DFT results

| formula | case | method | remark | distance from the attacked P to the leaving O [Å] | distance from the attacked P to the molecule's attacking H [Å] | distance from the molecule's attacking H to the transferred H [Å] | distance from the leaving O to the transferred H [Å] |
|---|---|---|---|---|---|---|---|
| borophosphosilicate glass with three B and two P to 14 Si (modelled as Si28B6P4O75) | reaction P-O + H2 → P-H + H-O of one molecule with one P-O bond, at one 1.57 Å bond picked as typical, with the attacked P bonded to 4 O, and the leaving O to 1 P and 1 Si at an angle of 128° to the bond, with the molecule beside it, before it reacts | r2SCAN+rVV10 | the glass is a bond-switching model | 1.57 | 3.27 | 0.75 | 4.65 |